Calculated properties

Compound, Space group, Case, Method, Remark, Result
MgNi2O4, "C2/m, #12", -, PBEsol+DMFT, -, largest lasting moment of a d shell in the paramagnet 1.632 μB; largest instantaneous moment of a d shell 1.752 μB
RuPt2CuAl2, "P-4m2, #115", -, PBEsol+DMFT, -, largest lasting moment of a d shell in the paramagnet 0.415 μB; largest instantaneous moment of a d shell 1.644 μB
MnSnSb2O8, Cmmm, -, PBEsol+DMFT, not the ground state, largest lasting moment of a d shell in the paramagnet 4.804 μB; largest instantaneous moment of a d shell 4.824 μB
Ruddlesden-Popper K3Ni2F7, -, -, PBEsol+DMFT, not the ground state, largest lasting moment of a d shell in the paramagnet 1.931 μB; largest instantaneous moment of a d shell 1.948 μB
HMnCl3, "P-1, #2", "two-dimensional (2D) nanosheet, 1 layer thick", PBEsol+DMFT, not the ground state, largest lasting moment of a d shell in the paramagnet 4.869 μB; largest instantaneous moment of a d shell 4.882 μB
Co2NiAgAl4, "C2/m, #12", "Zn_Co, 1/8 substitution", PBEsol+DMFT, -, largest lasting moment of a d shell in the paramagnet 0.322 μB; largest instantaneous moment of a d shell 1.339 μB
HfFeGe, I4/mmm, "(001) surface, 6.6 Å film", PBEsol+DMFT, -, largest lasting moment of a d shell in the paramagnet 1.630 μB; largest instantaneous moment of a d shell 2.217 μB
CuF3, "P6322, #182", "Zn_Cu, 1/6 substitution", PBEsol+DMFT, -, largest lasting moment of a d shell in the paramagnet 1.778 μB; largest instantaneous moment of a d shell 1.835 μB
Fe4PtPd3, Cmmm, -, PBEsol+DMFT, -, largest lasting moment of a d shell in the paramagnet 2.756 μB; largest instantaneous moment of a d shell 2.912 μB
Ta6Fe7, "R-3m, #166", "(10-11) facet, film thickness 4.1 Å", PBEsol+DMFT, -, largest lasting moment of a d shell in the paramagnet 1.943 μB; largest instantaneous moment of a d shell 2.441 μB; mass enhancement of the quasiparticles 3.279
Cu3Au-type Pt3Sn, -, "Ru_Sn, 1/8 substitution", PBEsol+DMFT, -, largest lasting moment of a d shell in the paramagnet 1.920 μB; largest instantaneous moment of a d shell 2.292 μB
Pd4NiPt4, "I4/mmm, #139", -, PBEsol+DMFT, -, largest lasting moment of a d shell in the paramagnet 0.454 μB; largest instantaneous moment of a d shell 1.058 μB; mass enhancement of the quasiparticles 1.234
Mn2GeO4, -, "(010) thin film, ~14 Å thick, outermost Mn replaced by Zn", PBEsol+DMFT, -, largest lasting moment of a d shell in the paramagnet 4.832 μB; largest instantaneous moment of a d shell 4.849 μB
MnCoPtAl, F-43m, "neutral Al vacancy, 32-atom cell", PBEsol+DMFT, -, largest lasting moment of a d shell in the paramagnet 3.775 μB; largest instantaneous moment of a d shell 3.899 μB
RuCo2Ag, "P3m1, #156", -, PBEsol+DMFT, -, largest lasting moment of a d shell in the paramagnet 1.088 μB; largest instantaneous moment of a d shell 1.720 μB; mass enhancement of the quasiparticles 2.415
TiTa3Co8, "P-4m2, #115", -, PBEsol+DMFT, -, largest lasting moment of a d shell in the paramagnet 0.284 μB; largest instantaneous moment of a d shell 1.620 μB